We ran HSE06 on r2SCAN geometries on a Zn atom (bonded to 4 O at 1.92 to 2.05 Å) in InGaZnO4 (amorphous, low density, 4.75 g/cm³) (defect-free quenched configuration #2) (remark: such values missed their lab check; a learned potential made the glass) and found that its ⁶⁷Zn quadrupole coupling C_Q (eQV_zz/h) is 19.3 MHz.

When F_O in monoclinic ZrO2 (charge 0, spin 1/2, on the O site with 3 Zr at a mean 2.09 Å, about C1 symmetry, nucleus: Zr with 7 O at 2.07 to 2.29 Å, 3.32 Å from the atom with the most spin) is calculated with DD-PBE0 on HSE06 geometries (remark: hardly checked against measurements for such a metal; the orbital term is left out, and may be large; the isotropic part lacks core polarization), the axial hyperfine parameter b of ⁹¹Zr (defined by A∥ = a + 2b) is -2.03 MHz.

When La vacancy in Al2La (Fd-3m) is calculated with r2SCAN + dilute-defect thermodynamics (remark: this method missed its lab check on diffusion in compounds), the apparent defect formation energy at 300 °C, stoichiometric composition is 1.37 eV, the effective defect formation energy E_f,eff from the local Arrhenius slope of concentration at 300 °C, off-stoichiometric with 0.2 at.% excess Al is 0.22 eV and the effective defect formation energy E_f,eff from the local Arrhenius slope of concentration at 300 °C, off-stoichiometric with 0.2 at.% excess La is 2.77 eV.

We ran r2SCAN on Te at the fcc Cu Σ5 (310)[001] symmetric tilt GB (one solute per 0.81 nm² of boundary area) (remark: not checked against measurements) and found that its surface segregation energy from a substitutional site in bulk Cu, solute left at its as-cleaved site (negative if bound) is -2.90 eV.

We ran r2SCAN+rVV10 on MeOH adsorbed on Ge(100)-(2×1), with one Cl on each dimer atom (undissociated, 0.78 molecules/nm²) and found that its adsorbate net charge from Bader analysis is -0.01 e and its adsorbate-induced shift of the vacuum level is -0.39 eV.

We ran BEEF-vdW + harmonic transition-state theory on rescaled rev-vdW-DF2 geometries and vibrations on near-surface N out-diffusion in Ru(0001) (N coverage 1.7 nm⁻², lowest-energy subsurface site (depth ≤ 2.15 Å) → lowest-energy adsorption site) and found that its decadic logarithm of the 200 °C rate coefficient in s⁻¹ is 8.0, its decadic logarithm of the 300 °C rate coefficient in s⁻¹ is 8.9 and its decadic logarithm of the 400 °C rate coefficient in s⁻¹ is 9.5.

When the dissociation step *CH3OH → *CH3 + *OH on F/Ir(111) with 13.6 F atoms per nm² already on the surface (periodic surface cell of 1.03 square nanometres) is calculated with harmonic transition-state theory on r2SCAN+rVV10//rev-vdW-DF2 (remark: the same calculation in rev-vdW-DF2 missed its lab check on clean surfaces' barriers; only an estimate, as no saddle converged), the log10 of the rate constant of the forward reaction in s⁻¹ at 200 °C is -0.3, the log10 of the rate constant of the forward reaction in s⁻¹ at 300 °C is 1.9, the log10 of the rate constant of the forward reaction in s⁻¹ at 400 °C is 3.4 and the log10 of the backward rate constant in site⁻¹ s⁻¹ at 300 °C and unit coverages is 6.5.

When Mg on Ga's site next to a vacancy of N in wurtzite GaN (P63mc) (charge 0, atom: Mg with 3 N at 2.00 Å, part of the defect) is calculated with r2SCAN (remark: the vacancy's electrons may be shared out unevenly), the ground-state partial charge on magnesium from Bader analysis is 1.60 e.

We ran ωB97M-V/C-PCM//B3LYP-D4 on the aqueous oxidation of the Ge-Ge bond of GeF3-GeH3 (a cluster model of germanium) by peracetic acid (3 further explicit waters, etchant at 1 mol/L, multistep oxidation) (remark: this method missed its lab check; B3LYP-D4 and ωB97M-V disagree, so the saddle may be misplaced; ωB97M-V's barriers for Ge and SiGe are far above those from measured etch rates) and found that its largest free energy barrier at 25 °C measured from the reactants or any preceding minimum is 79.1 kJ/mol and its decadic logarithm of the Eyring–Polanyi rate per bond in s⁻¹ at 25 °C with etchant at 1 mol dm⁻³ is -1.1.

We ran rev-vdW-DF2//r2SCAN+rVV10 on the reaction Mo(PhEt)2 → Mo(PhEt)* + PhEt (Mo(PhEt)2 = bis(ethylbenzene)molybdenum) on amorphous Si3N4 with surface densities of 4.3 NH2 and 4.3 NH per nm² (1.16 nm² periodic slab model) (remark: not checked against measurements; a structure isn't fully relaxed; its edge-sharing tetrahedra may be unusually reactive; one patch of a glass that a learned potential made; the slab has a lower form) and found that its overall reaction energy, separated reactants to separated products is 1.06 eV.

We ran r2SCAN ΔSCF on Sb_Si in Si2N2O (Cmc2_1, #36) (charge -1, atom: Sb with 1 O at 2.07 Å and 3 N at 2.07 to 2.17 Å, part of the defect) (remark: such values missed their lab check, which had only other elements) and found that its Sb 3d XPS chemical shift vs. Sb on the Si site (q = +1) is -3.60 eV, its Sb 3d initial-state CLS vs. Sb_Si (q = +1) is -3.65 eV and its final-state component of the Sb 3d CLS (vs. Sb_Si with q = +1) is 0.05 eV.

When the reaction O-H* + GaMe3 → O-GaMe2* + CH4 (GaMe3 = trimethylgallium) on OH-terminated amorphous Al2O3 (7.2 OH nm⁻²) (1.11 nm² periodic slab model) is calculated with rev-vdW-DF2//r2SCAN+rVV10 (remark: r2SCAN+rVV10 missed its lab check on barriers; includes a surface proton's move; one patch of a glass that a learned potential made; the slab has a lower form), the transition-state energy relative to the adsorbed state is 0.41 eV.